We ran PET-OMat-S (machine-learned potential) on intermetallic NiAg in P4/mmm, no. 123 and found that its elastic stiffness c44 is 73.61 GPa, its polycrystalline Poisson's ratio ν (Hill average) is 0.346, its aggregate compressional wave velocity V_P is 4.426 km/s, its polycrystalline shear wave velocity is 2.150 km/s and its Debye temperature from elastic constants is 297.6 K. When TlVC2 in R3m is calculated with PET-MAD-S 1.6 (machine-learned potential), the elastic stiffness c44 is 21.05 GPa, the polycrystalline Poisson's ratio ν (Hill average) is 0.369, the aggregate compressional wave velocity V_P is 4.601 km/s, the polycrystalline shear wave velocity is 2.095 km/s and the Debye temperature from elastic constants is 287.8 K. When Mg2LaSbO6 in R-3, no. 148 is calculated with MACE-MPA-0 (machine-learned potential), the elastic stiffness c44 is 67.81 GPa, the polycrystalline Poisson's ratio ν (Hill average) is 0.265, the aggregate compressional wave velocity V_P is 6.759 km/s, the polycrystalline shear wave velocity is 3.820 km/s and the Debye temperature from elastic constants is 534.8 K. Measurements on CoSi2 (Fm-3m) find a C44 of 84 GPa (single crystal, 298 K, ultrasonic). When CaF2-type cobalt disilicide is calculated with GGA-PBEsol, the elastic stiffness c44 is 92.11 GPa. When ordered Ba0.5Ca0.5HfO3 in P4/mmm, no. 123 is calculated with MACE-MPA-0 (machine-learned potential), the elastic stiffness c44 is 66.02 GPa, the polycrystalline Poisson's ratio ν (Hill average) is 0.275, the aggregate compressional wave velocity V_P is 6.185 km/s, the polycrystalline shear wave velocity is 3.444 km/s and the Debye temperature from elastic constants is 470.2 K. We ran PET-MAD-S 1.6 (machine-learned potential) on ordered In0.8Ga0.2P0.6Sb0.4 in R3m, no. 160 and found that its elastic stiffness c44 is 24.31 GPa, its polycrystalline Poisson's ratio ν (Hill average) is 0.295, its estimated Vickers hardness (empirical correlation) is 3.843 GPa, its aggregate compressional wave velocity V_P is 4.142 km/s, its polycrystalline shear wave velocity is 2.232 km/s and its Debye temperature from elastic constants is 243.9 K. We ran EAM (force field) on intermetallic Fe2PtCo in I4/mmm, no. 139 and found that its elastic stiffness c44 is 86.24 GPa, its polycrystalline Poisson's ratio ν (Hill average) is 0.387, its aggregate compressional wave velocity V_P is 4.274 km/s, its polycrystalline shear wave velocity is 1.835 km/s and its Debye temperature from elastic constants is 270.4 K. Measurements on LaIn3 (Pm-3m) find a Debye temperature of 170 K (AuCu3 type, calorimetric, specific heat). When LaIn3 in Pm-3m is calculated with PW91, the elastic stiffness c44 is 29.22 GPa, the polycrystalline Poisson's ratio ν (Hill average) is 0.271, the aggregate compressional wave velocity V_P is 3.453 km/s, the polycrystalline shear wave velocity is 1.935 km/s and the Debye temperature from elastic constants is 212.2 K. We ran MACE-MPA-0 (machine-learned potential) on Hf5CP4 in R-3m and found that its elastic stiffness c44 is 109.8 GPa, its polycrystalline Poisson's ratio ν (Hill average) is 0.254, its aggregate compressional wave velocity V_P is 4.910 km/s, its polycrystalline shear wave velocity is 2.818 km/s and its Debye temperature from elastic constants is 365.9 K. When InGaNAs in P3m1 is calculated with PET-MAD-S 1.6 (machine-learned potential), the elastic stiffness c44 is 22.26 GPa, the polycrystalline Poisson's ratio ν (Hill average) is 0.373, the aggregate compressional wave velocity V_P is 4.196 km/s, the polycrystalline shear wave velocity is 1.890 km/s and the Debye temperature from elastic constants is 238.2 K. We ran Stillinger-Weber (force field) on Hg6S5Se in P-4m2, no. 115 (on the lattice of Cd6S5Se) and found that its elastic stiffness c44 is 28.11 GPa, its polycrystalline Poisson's ratio ν (Hill average) is 0.346, its aggregate compressional wave velocity V_P is 3.537 km/s, its polycrystalline shear wave velocity is 1.714 km/s and its Debye temperature from elastic constants is 195.4 K. When Ge7C in P3m1, no. 156 is calculated with PET-OMat-S (machine-learned potential), the elastic stiffness c44 is 40.51 GPa. Experimentally, Cu (Fm-3m) has a C44 of 75.4 GPa (single crystal, 298 K, adiabatic), a Poisson's ratio of 0.35 (fcc, 293 K), a longitudinal speed of sound of 4760 m/s, or 4.76 km/s (298 K, annealed), a transverse speed of sound of 2.26 km/s (polycrystal, 293 K) and a Debye temperature of 315 K (fcc, 298 K). When copper is calculated with GGA-PBE, the elastic stiffness c44 is 78.97 GPa, the polycrystalline Poisson's ratio ν (Hill average) is 0.340, the aggregate compressional wave velocity V_P is 4.882 km/s, the polycrystalline shear wave velocity is 2.404 km/s and the Debye temperature from elastic constants is 350.9 K. When ordered Hf0.5Zr0.5N in P-6m2, no. 187 is calculated with PET-OMat-S (machine-learned potential), the elastic stiffness c44 is 113.6 GPa, the polycrystalline Poisson's ratio ν (Hill average) is 0.253, the aggregate compressional wave velocity V_P is 6.406 km/s, the polycrystalline shear wave velocity is 3.686 km/s and the Debye temperature from elastic constants is 533.3 K. When ordered CdS0.5Se0.25Te0.25 in P3m1, no. 156 is calculated with MACE-MPA-0 (machine-learned potential), the elastic stiffness c44 is 12.19 GPa, the polycrystalline Poisson's ratio ν (Hill average) is 0.352, the aggregate compressional wave velocity V_P is 3.450 km/s, the polycrystalline shear wave velocity is 1.649 km/s and the Debye temperature from elastic constants is 178.2 K. We ran GGA-PBE on magnesium tin nitride in P3m1, no. 156 (remark: doubtful) and found that its elastic stiffness c44 is 48.52 GPa, its polycrystalline Poisson's ratio ν (Hill average) is 0.287, its aggregate compressional wave velocity V_P is 6.191 km/s, its polycrystalline shear wave velocity is 3.386 km/s and its Debye temperature from elastic constants is 461.5 K.